Simulation summary

A boron dopant on a carbon site in 4H-silicon carbide (4H polytype, quasi-cubic C site, q = 0, spin moment 1 μB, defect density 1e20 cm⁻³) was studied in PBEsol (partly with r2SCAN force constants) + T-matrix and Boltzmann transport (remark: the same calculation in r2SCAN missed its lab check; leaves out scattering by the defect's spin or reorientation; rough, as its electronic state depends on the k-points; the force constants are rough; sensitive to a small gap between the defect's levels), where its κ_lat perpendicular to c at 300 K equals 236 W/m·K and its κph(300 K) along c equals 228 W/m·K.

Li on Ga's site in ZnInGaO4 (space group R3m) (ordered model, charge -2, no free-carrier scattering, 1e20 defects/cm³, averaged over directions) was studied in PBEsol (partly with r2SCAN force constants) + T-matrix and Boltzmann transport (remark: the same calculation in r2SCAN missed its lab check on dopants that give free carriers; the defect's scattering is probably a little low; the real, disordered material conducts heat much less well), where its phonon thermal conductivity at 300 K with defect-induced force-constant changes but no mass difference equals 19.2 W/m·K.

Within r2SCAN + T-matrix and Boltzmann transport, a hydrogen dopant on an oxygen site in alpha-alumina (space group R-3c, rhombohedral) (N_defect = 1e20 cm^-3, charge state +1, free-carrier scattering omitted) (remark: this method missed its lab check on dopants that give free carriers; the defect's scattering is probably a little low) is found to have a κ_lat perpendicular to c at 300 K of 35.4 W/m·K and a κph(300 K) along c of 37.0 W/m·K.

Within r2SCAN + T-matrix and Boltzmann transport, C on N's site in wurtzite AlN (space group P63mc) (neutral, 1 unpaired electron, 1e20 defects/cm³, averaged over directions) (remark: this method missed its lab check; leaves out scattering by the defect's spin or reorientation) is found to have a LTC at 300 K with a 20 nm boundary MFP of 30.0 W/m·K, a LTC at 300 K with a 100 nm boundary MFP of 62.5 W/m·K and a LTC at 300 K with a 1000 nm boundary MFP of 92.6 W/m·K.

Within r2SCAN + T-matrix and Boltzmann transport, a beryllium dopant on a gallium site in monoclinic gallium oxide (1 × 10²⁰ defects per cm³ on tetrahedral gallium sites, each of charge -1, excluding scattering by free electrons and holes, mean over crystal directions) (remark: this method missed its lab check on dopants that give free carriers; the defect's scattering is probably a little low; the change in the bonds probably reaches beyond the atoms calculated) is found to have a LTC at 300 K with a 20 nm boundary MFP of 5.63 W/m·K, a LTC at 300 K with a 100 nm boundary MFP of 9.19 W/m·K and a LTC at 300 K with a 1000 nm boundary MFP of 14.1 W/m·K.

β-Si3N4 (space group P63/m) (averaged over directions) was studied in r2SCAN + Boltzmann transport (3- and 4-phonon scattering) (remark: this method missed its lab check; this method makes the pure crystal's conductivity far too high), where its lattice thermal conductivity κ_pure at 300 K (no phonon-isotope scattering) equals 216 W/m·K.

A substitutional cerium atom in carbon (space group Fd-3m, cubic) (N_defect = 1e20 cm^-3, charge state +2, free-carrier scattering omitted) was studied in HSE06 (partly with r2SCAN force constants) + T-matrix and Boltzmann transport (remark: the same calculation in r2SCAN missed its lab check on dopants that give free carriers; from a small supercell, whose images affect the defect strongly), where its lattice thermal conductivity at 300 K with defect scattering from the mass difference only equals 547 W/m·K and its phonon thermal conductivity at 300 K with defect-induced force-constant changes but no mass difference equals 869 W/m·K.

Within PBEsol (partly with r2SCAN force constants) + T-matrix and Boltzmann transport, a hydrogen interstitial defect in magnesium oxide (space group Fm-3m, cubic) (N_defect = 1e20 cm^-3, charge state +1, free-carrier scattering omitted) (remark: the same calculation in r2SCAN missed its lab check on dopants that give free carriers; the defect's scattering is probably a little low) is found to have a lattice thermal conductivity at 300 K with defect scattering from force-constant changes only (defect mass neglected) of 42.6 W/m·K.